DFT results

Formula & Case & Functional & Smallest bonded Mn–C distance [Å] & Largest bond length d(Mn–C) [Å] & Bond distance R(Mn–Mn) [Å] \\
\hline
gaseous dimanganese decacarbonyl (Mn2(CO)10) & Mn atom (bonded to 5 C and Mn; one of 2 alike), one molecule in free space & r²SCAN+rVV10 & 1.79 & 1.84 & 2.92 \\